{"compound": "In1 P1", "space_group": "#216", "system": "ordered alloy with manganese at a site fraction x = 1/8 on the indium sublattice, electrically neutral F-43m cell of In7MnP8, tensile test along [111], fully relaxed apart from the imposed strain", "method": "r2SCAN", "volume change (at 1% tensile strain) [%]": 0.5, "volume change (at 2.5% tensile strain) [%]": 1.2, "volume change (at 5% tensile strain) [%]": 2.4, "volume change (at 7.5% tensile strain) [%]": 3.7, "volume change (at 10% tensile strain) [%]": 5.2, "volume change (at 12.5% tensile strain) [%]": 7.0}